Calculated properties

Task: estimate the PBEsol result for Sr2SnTiO6 [P4/mmm] (relaxed from P4mm).
Answer: energy relative to the P4/mmm phase 0.00 meV atom⁻¹

Q: What does PBEsol give for TiNiCuAl [P4mm]?
A: The net magnetization is 0.08 μB/atom.

Q: What does PET-OMat-S (machine-learned potential) give for W2NbSi6 [C2/m]?
A: The Voigt–Reuss–Hill shear modulus is 150.2 GPa and the VRH-averaged elastic modulus E is 359.7 GPa.

Task: estimate the GFN1-xTB (tight binding) result for In3GaN4 [P6_3mc] ((10-10) in-plane biaxial strain of +1%).
Answer: E(ε) − E(0) 1.435 meV atom⁻¹ and mean biaxial stress (tension positive) 1.417 GPa

Q: What does LAK give for BaHg2SnO5 [P3m1]?
A: The calculated energy band gap is 0.00 eV.

Measurements on CoAl (Pm-3m) find a = 2.86 Å (CsCl type) and a density of 6.14 g/cm³ (B2, from lattice parameters).
Q: What does PBEsol give for B2 CoAl [Pm-3m]?
A: The lattice parameter a is 2.823 Å, the density is 6.343 g/cc, the average nearest-neighbor distance is 2.445 Å, the shortest bond length from Al to its first coordination sphere is 2.445 Å and the longest center-to-vertex distance in the Al coordination polyhedron is 2.445 Å.

Task: estimate the PBE result for a sheet of Bi2Sb2Te3Se3 (under an in-plane biaxial strain of +1.6%).
Answer: E_vac − E_VBM 5.41 eV

Q: What does PBEsol give for CaLiO2 [P4/mmm]?
A: The calculated energy band gap is 0.00 eV.

Task: estimate the MACE-MPA-0 (machine-learned potential) result for Mg5SeTe4 [R3m].
Answer: Voigt–Reuss–Hill shear modulus 12.91 GPa, VRH-averaged elastic modulus E 34.89 GPa, elastic stiffness constant C11 60.05 GPa, elastic stiffness constant C12 30.42 GPa, elastic stiffness constant C13 26.27 GPa and elastic stiffness constant C33 65.74 GPa

Task: estimate the PBEsol result for Cd2WGeO6 [R3].
Answer: density 7.171 g/cc, average nearest-neighbor distance 1.962 Å, lattice parameter a 5.411 Å, unit-cell parameter c 15.82 Å and mean bond length between the W site and its 6 nearest neighbours 1.967 Å

Task: estimate the PET-OMAD-S (machine-learned potential) result for CdIn2SnSb4 [Cm].
Answer: formation energy per atom -0.03 eV per atom

Q: What does PBE give for Fe2SnSi [P-6m2] (at 3 GPa)?
A: The calculated energy band gap is 0.00 eV.

Q: What does PBE+D3(BJ) give for Mg4Se3S5 [P1]?
A: The calculated minimum direct energy gap is 0.384 eV.

Task: estimate the PBEsol result for CdMnZnSe3 [Imm2] (remark: not the ground state; doubtful: the gap is so narrow that the bands may be inverted).
Answer: hole effective mass mh* harmonically averaged over directions 0.108 m_e

Task: estimate the PBEsol result for cubic Laves phase HfNi2.
Answer: wavenumber of the lowest-lying optical phonon at the Brillouin zone centre (negative if imaginary) 88.07 1/cm

Task: estimate the r2SCAN result for KCu2BN2 [I4/mmm].
Answer: volume per atom 12.0 Å^3/atom

Q: What does PBEsol give for Mn3SnC [Pm-3m] (+2.4% (111) biaxial strain, out-of-plane dimension fixed)?
A: The average nearest-neighbor distance is 2.109 Å, the shortest bond length from Mn to its first coordination sphere is 1.952 Å and the longest center-to-vertex distance in the Mn coordination polyhedron is 1.952 Å.

Task: estimate the GFN1-xTB (tight binding) result for GeSi2N4 [P21/m].
Answer: volume per atom 11.8 Å^3/atom

Q: What does PBEsol give for HfTiV2O8 [P2] (under an applied pressure of 1.5 GPa)?
A: The longest center-to-vertex distance in the V coordination polyhedron is 1.966 Å and the (V − V0)/V0 is -0.812 %.

Task: estimate the rev-vdW-DF2 result for SnGeBi2Te5 [R3m] ((0001) in-plane biaxial strain of -0.5%).
Answer: volume per atom 32.9 Å^3/atom

Task: estimate the PET-OMat-S (machine-learned potential) result for Hf4NbN5 [I4/mmm] ((100) in-plane biaxial strain of +1.2%).
Answer: volume per atom 11.7 Å^3/atom

Task: estimate the PBE result for a sheet of MoSSe (uniaxial strain εyy = +0.75%, y in-plane and ⊥ shortest lattice vector).
Answer: E(ε) − E(0) 0.564 meV atom⁻¹ and uniaxial stress (tension positive) 0.836 N/m

Q: What does PBE give for NbMn2Al [Fm-3m]?
A: The lattice parameter a is 5.998 Å, the density is 7.073 g/cc, the average nearest-neighbor distance is 2.597 Å, the shortest bond length from Nb to its first coordination sphere is 2.597 Å and the longest center-to-vertex distance in the Nb coordination polyhedron is 2.597 Å.

Q: What does SevenNet-0 (machine-learned potential) give for Sn3S4Se2 [C2/m] (C2/m order with 44% unlike pairs) (remark: doubtful: it includes the strain energy of another functional's geometry)?
A: The formation energy per atom is -0.35 eV per atom.

Task: estimate the PET-OMAD-S (machine-learned potential) result for In2Ga3Al3N8 [Pm] (remark: without LO-TO splitting).
Answer: highest phonon wavenumber at q = 0 (without LO–TO splitting) 734 1/cm

Q: What does rSCAN give for BaAu5 [P6/mmm] (remark: doubtful)?
A: The DOS within ~0.2 eV of EF is 0.460 states/eV per atom.

Task: estimate the r2SCAN+rVV10 result for Pb2Cd2SeTe3 [Pmmm] (remark: doubtful: it includes the strain energy of another functional's geometry).
Answer: formation energy per atom -0.45 eV per atom

Q: What does PBEsol give for Fe2Co2Pd3Ni [P2/m]?
A: The DOS within ~0.2 eV of EF is 0.916 states/eV per atom, the DOS spin polarization near EF is -68.93 % and the maximum local spin moment is 2.908 μ_B.

Q: What does PBEsol give for Pb2BiTaO6 [P4/mmm]?
A: The DOS within ~0.2 eV of EF is 0.202 states/eV per atom.

Task: estimate the MACE-MPA-0 (machine-learned potential) result for Li6CuCl8 [Fm-3m].
Answer: bulk modulus 32 GPa

Q: What does CHGNet 0.3.0 (machine-learned potential) give for FeNi2 [I4/mmm] (remark: without LO-TO splitting)?
A: The highest phonon wavenumber at q = 0 (without LO–TO splitting) is 201 1/cm.

Task: estimate the LDA result for AgScF4 [R-3m].
Answer: average electron effective mass 0.61 m_e